DFT results

r2SCAN+rVV10 predicts that a (010)-oriented surface of TiCoP in Pnma, orthorhombic (5.3 Å film) has a surface energy per unit area of 3.06 J/m^2. DFT-PBEsol predicts that GdYPd6In in P3m1 has a mixing energy relative to Gd2Pd6In and Y2Pd6In in the P-3m1 structure of -0.140 meV/atom, a Hill-averaged Poisson ratio of 0.412, an isotropic aggregate VP of 3.926 km s⁻¹, a polycrystalline shear wave velocity of 1.518 km s⁻¹ and a Debye temperature derived from elastic moduli of 194.1 K. DFT-PBEsol predicts that the N(Se) defect (site 4 of 5) in a sheet of ordered PtS0.75Se1.25 (10% N) (remark: doubtful) has a work function of 5.10 eV. SevenNet-0 (machine-learned potential) gives the Ti(Mn) defect in MnCoPd3Ni3 in P4mm, tetragonal (1 in 4) a substitutional energy of -2.32 eV. DFT-r2SCAN predicts that a (100)-oriented surface of Y3Pd in Pnma, orthorhombic (10.4 Å film) has a work function of 2.71 eV. HISS gives a (100)-oriented surface of K2PtH4 in P4_2/mnm, tetragonal (11.1 Å film) a calculated Eg^dir of 4.551 eV. PET-OMat-S (machine-learned potential) gives Ru2Ir3Co2 in C2/m, monoclinic a lowest optical phonon frequency at Γ (imaginary shown as negative) of 90.83 1/cm. DFT-HSE06 predicts that ordered K0.25Li1.75O in P-43m, cubic has a calculated density of 2.126 g/cm3, a mean NN distance of 2.064 angstrom, a unit cell dimension a of 4.912 angstrom, an average distance from Li to its 4 nearest neighbors of 2.105 angstrom and an average distance from K to its 4 nearest neighbors of 2.327 angstrom. DFT-r2SCAN gives Hf2Ta4Si3Ge in Amm2 a volume per atom of 16.4 A^3/atom. DFT-PBEsol gives K2AuCoO4 in Amm2, orthorhombic a lowest optical phonon frequency at Γ (imaginary shown as negative) of 84.52 1/cm. r2SCAN+SOC gives the Au(Al) defect (site 1 of 3) in WAl5 in P6_322, hexagonal (1 in 30) an electronic DOS in a window of about ±0.4 eV centered on the Fermi energy of 0.266 states/eV per atom. DFT-PBEsol predicts that HfWTi2O8 in Cmmm, orthorhombic has a ΔEf of -2.87 eV/atom. DFT-r2SCAN gives the Cu(Zn) defect in MoZn6 in Fm-3m, cubic (1 in 24) an electronic DOS in a window of about ±0.4 eV centered on the Fermi energy of 0.645 states/eV per atom. DFT-r2SCAN gives the Nb(Zn) defect in spinel ZnGa2O4 in Fd-3m, cubic (1 in 4) (remark: doubtful: the moment doesn't fit the electron count, so bands are partly filled on this k-mesh) a calculated widest DOS gap near the Fermi level EF of 2.962 eV and a calculated E_LUMO − E_HOMO of 0.000 eV. LDA+U predicts that the neutral V(H) defect (site 2 of 3) in CoCNO2H5Cl2 in C2/c, monoclinic (48-atom cell) (remark: doubtful: the moment doesn't fit the electron count, so bands are partly filled on this k-mesh) has a net μ_spin per cell of 12.31 μB and a maximum site-projected spin moment of 2.593 μB. DFT-HSE06 gives ordered Mg0.4Cd0.6S0.8Te0.2 in R3m, rhombohedral a volume per atom of 26.4 A^3/atom.